Computed values

Within ωB97M-V//ωB97X-D3(BJ), gaseous YPhCl2 (name: dichloro(phenyl)yttrium) is found to have an energy of the rearranged cation relative to the cation at the neutral geometry of -1.58 eV and a ΔE_relax of the anion (neutral geometry → rearranged minimum) of -0.31 eV.